Formula	Symmetry	System	Theory	Remark	Energy of substitution [eV]
magnesium orthosilicate	P-3m1	Br_O (site 1 of 2), 1/24 substitution	MACE-MPA-0 (machine-learned potential)	-	7.01
famatinite Cu3SbS4	I-42m	Te_Sb, 1/4 substitution	r2SCAN	-	1.36
yttrium tetraboride	P4/mbm	La_Y, 1/8 substitution	r2SCAN	-	0.36
beta-gallium telluride	-	Mg_Te, 1/16 substitution	LDA	doubtful: it includes the strain energy of another functional's geometry	1.87
Ga6N2PAs3	P1	O_N (site 2 of 2), 1/4 substitution	r2SCAN	-	-1.95
Al6In2AsSb7	P3m1	Ge_In (next to 3 As and 1 Sb), 1/6 substitution	LDA	doubtful: it includes the strain energy of another functional's geometry	1.14
bismuth tantalate	P-1	Ru_Ta (site 1 of 2), 1/4 substitution	r2SCAN	-	7.55
Cu4HfSc5	P4/mmm	Nb_Hf, 1/4 substitution	PBEsol	-	0.29